Ga$_{4}$PdSc$_{5}$ (space group P4/mmm) by HSE06 (remark: doubtful: it includes the strain energy of another functional's geometry) → ΔH$_{f}$ -0.73 eV atom⁻¹